Simulation summary

crystal & case & theory & remark & Ta 4f7/2 binding energy (referenced to the Fermi level, calibrated to one measured line) [eV] & XPS chemical shift of Ta 4f7/2 from the substrate component [eV] & Ta 4f7/2 BE shift from the substrate line (initial-state part only) [eV] & final-state relaxation term in BE(Ta 4f7/2) − BE(substrate Ta 4f7/2) [eV] \\
\hline
clean (110) surface of tantalum & surface Ta atom (bonded to H and 10 Ta; level with the adsorbate-free surface's top heavy atom; one of 2 alike) beside the adsorbed product of the step NH3 → NH2* + H* (NH3 dissociates at a bond to H), coverage 0.81 per nm² & r²SCAN ΔSCF on r²SCAN+rVV10 geometries & the product may have lower forms & 21.94 & 0.38 & 0.46 & -0.08 \\